Computed values

ωB97M-V/SMD//B3LYP-D4 gives the second transition state in the aqueous cleavage of the In-P bond of InCl2(H2O)-PH2 (a cluster model of InP) by HBr (3 further explicit waters, etchant at 1 mol/L, its parts already together, a path on which the metal first binds the new group; at this point: H transfer) an In-P WBO (bond to leaving group) of 0.73, an IAO charge on the central In atom of 0.98 e and a leaving P atom charge (IAO) of 0.03 e.
ωB97M-V/SMD//B3LYP-D4 gives the second saddle point on the path by which water, aided by NH3, cleaves the In–P bond of the InP model compound In(OH)2(H2O)-PH2 in aqueous solution (3 further explicit waters, etchant at 1 mol/L, hydrolysis; at this point: In-P breaks) an In-P WBO (bond to leaving group) of 0.17, an IAO charge on the central In atom of 1.53 e and a leaving P atom charge (IAO) of 0.10 e.